Simulation summary

According to ωB97X-D3(BJ), gaseous TiOF (name: fluorooxotitanium) has a zero-point energy of 0.115 eV. According to ωB97X-D3(BJ), gaseous Zn(OH)(acac) (name: (acetylacetonato)(hydroxo)zinc) has a zero-point energy of 3.444 eV.